When InNb2Ta (P2/c, no. 13) (2 + 2 superlattice) is calculated with r2SCAN, the mean interatomic distance between tantalum and its 6 nearest neighbouring atoms is 2.992 Å and the mean interatomic distance between indium and its 6 nearest neighbouring atoms is 3.051 Å.